Compound & Symmetry & Case & Functional & Remark & ΔE$_{f}$ [eV] \\
\hline
Ga$_{4}$Al$_{2}$P$_{5}$N & C2, monoclinic & neutral vacancy on the Ga sublattice (VGa) (next to 4 P), 36-atom cell, from the pure elements & r2SCAN & - & 4.6 \\
Cd2AsP3 & C2 & neutral H interstitial, 24-atom cell, from the pure elements & PBEsol & doubtful & 1.0 \\
Ag$_{2}$InSn & P4/mmm, tetragonal & neutral vacancy on the Sn sublattice (VSn), 32-atom cell, from the pure elements & PBEsol & doubtful & 0.4 \\
Hf$_{2}$ZrTiO$_{8}$ & Pm, monoclinic & neutral Zr self-interstitial ($\mathrm{Zr_{i}}$), 24-atom cell, from the pure elements & SCAN & doubtful: it includes the strain energy of another functional's geometry & 3.3 \\
Na$_{2}$GaAlO$_{4}$ & Pc, monoclinic & neutral vacancy on the Ga sublattice (VGa), 32-atom cell, from the pure elements & SevenNet-l3i5 (machine-learned potential) & - & 9.6 \\
Ta$_{5}$NbN$_{6}$ & Pm, monoclinic & neutral antisite Nb on the Ta sublattice (NbTa) (site 3 of 5), 24-atom cell, from the pure elements & r2SCAN+rVV10 & - & 0.0 \\
TaTeF2 & P4/mmm & neutral Ta vacancy, 32-atom cell, from the pure elements & r2SCAN & doubtful: it includes the strain energy of another functional's geometry & -0.9 \\
rock-salt yttrium antimonide & Fm-3m, cubic & neutral vacancy on the Sb sublattice (VSb), 32-atom cell, Y-rich & PET-MAD-S 1.6 (machine-learned potential) & - & 0.6 \\